{"formula": "Bi2ClErO4", "sg": "No. 123", "case": "electron trapped by its own lattice distortion", "xc": "r2SCAN", "remark": "no self-trapped carrier was found", "polaron stabilization energy [eV]": 0.00}
{"formula": "DyPtSb", "sg": "F-43m", "case": "Ge on Sb's site", "xc": "r²SCAN with HSE06 band edges", "remark": "4f levels left out", "(0/−) defect level above the top of the valence band [eV]": 0.01, "(0/−) defect level below the bottom of the conduction band [eV]": 0.76}
{"formula": "La2SiO4Se", "sg": "Pbcm", "case": "F on O's site, site 8e at 0.23 0.58 0.03, in the growth that favours it most", "xc": "r²SCAN with HSE06 band edges", "formation energy with the Fermi level at midgap [eV]": 1.60}
{"formula": "Cd2HgO3(10-14) surface", "sg": "No. 166", "case": "O-terminated, with Cd beneath", "xc": "r2SCAN", "vertical relaxation of surface oxygen (negative towards the centre of the slab) [Å]": -0.08}
{"formula": "Mo3RbTe3", "sg": "No. 176", "case": "Rb–Te antisite pair, charge: 0", "xc": "r²SCAN+rVV10", "remark": "ends as another defect, in which an exchanged atom lies far from the site that it was given", "defect formation energy E_form of a closely spaced antisite pair [eV]": 4.67}
{"formula": "BaMg3TiN4", "sg": "Cm", "case": "Li on Mg's site, site 2a at 0.18 0 0.56", "xc": "r²SCAN with HSE06 band edges", "number of unpaired electrons per defect of charge 0": 1, "number of unpaired electrons per defect of charge -1": 0.00}
{"formula": "Cr2NiS4(20-1) surface", "sg": "No. 12", "case": "S-terminated, with Cr beneath", "xc": "r2SCAN", "magnetic moment within the atomic spheres of the uppermost Cr atoms [μ_B]": 2.54, "magnetic moment within the atomic spheres of the uppermost Ni atoms [μ_B]": 1.31}
{"formula": "CdKSb", "sg": "No. 129", "case": "Ba substituting for K (Ba_K)", "xc": "r²SCAN+rVV10 with HSE06 band edges", "remark": "further charges may be stable", "(+/0) defect level above the top of the valence band [eV]": 0.36, "(+/0) defect level below the bottom of the conduction band [eV]": 0.01}
{"formula": "huntite (C4CaMg3O12)", "case": "neutral Ca monovacancy (V_Ca), Ca-rich", "xc": "r2SCAN", "E_f (unrelaxed) [eV]": 11.05, "net magnetic moment change Δμ [μ_B]": 2}
{"formula": "CuAlP2Se6", "sg": "R3", "case": "interstitial H", "xc": "r²SCAN+rVV10 with HSE06 band edges", "(+/−) defect level above the top of the valence band [eV]": 1.19, "(+/−) defect level below the bottom of the conduction band [eV]": 1.08}
{"formula": "Y3ScO6", "sg": "Ia-3", "case": "Mg on Sc's site", "xc": "r²SCAN with HSE06 band edges", "zero-phonon energy for electron capture at a centre of charge 0 [eV]": 4.35, "relaxation energy for electron capture in charge state 0 [eV]": 1.23, "⟨ħω⟩ (e⁻ capture, initial q = 0) [meV]": 54, "Huang–Rhys factor (lower bound) for electron capture in the 0 charge state": 22.7, "classical barrier height Eb for radiationless electron capture at defect charge 0 [eV]": 1.99, "PL peak position for radiative electron capture by the 0 charge state [eV]": 3.12}
{"formula": "Cd4S3Se", "sg": "No. 31", "case": "S self-interstitial (S_i)", "xc": "r²SCAN+rVV10 with HSE06 band edges", "zero-phonon energy for electron capture at a centre of charge +1 [eV]": 1.52, "relaxation energy for electron capture in charge state +1 [eV]": 0.44, "⟨ħω⟩ (e⁻ capture, initial q = +1) [meV]": 28, "Huang–Rhys factor (lower bound) for electron capture in the +1 charge state": 15.4, "classical barrier height Eb for radiationless electron capture at defect charge +1 [eV]": 0.67, "PL peak position for radiative electron capture by the +1 charge state [eV]": 1.08}